Simulation summary

- ScInPo2 (P-3m1): SG4 density of states within about 0.2 eV of the Fermi level 0.214 states/eV per atom, mean Fermi velocity 5.212 10⁵ m/s, shear modulus (Hill average) 16.85 GPa, Young's modulus (Hill average) 43.72 GPa, elastic constant C11 49.47 GPa, elastic constant C12 22.95 GPa
- Nb4W5 (I4/mmm), +3.6% uniaxial strain along [110], other dimensions held: r²SCAN density of states within about 0.2 eV of the Fermi level 0.596 states/eV per atom, energy relative to the unstrained cell 21.87 meV/atom, uniaxial stress, positive in tension 11.32 GPa
- Mn5Rh (P4/mmm): PBEsol+SOC density of states within about 0.2 eV of the Fermi level 1.502 states/eV per atom, largest spin moment on one atom 3.512 μB, largest orbital moment on one atom, in size 0.016 μB
- Ru2CuAl (P2/m): GGA-PBEsol density of states within about 0.2 eV of the Fermi level 0.941 states/eV per atom
- 1T-palladium diselenide: r2SCAN+SOC density of states within about 0.2 eV of the Fermi level 0.375 states/eV per atom, mean Fermi velocity 4.930 10⁵ m/s
- Ti6IrNi (Pm-3): GGA-PBEsol density of states within about 0.2 eV of the Fermi level 1.318 states/eV per atom
- MgSnB4 (P6/mmm): HSE density of states within about 0.2 eV of the Fermi level 0.228 states/eV per atom
- Ti2CrIr2CuGa2 (P-4m2): MS-PBEl density of states within about 0.2 eV of the Fermi level 0.441 states/eV per atom, spin polarisation near the Fermi level -30.72 %, largest spin moment on one atom 1.850 μB